Calculated properties

CuIrS<sub>2</sub> [Pnma] was studied in r²SCAN, where its K<sub>0</sub> equals 115 GPa.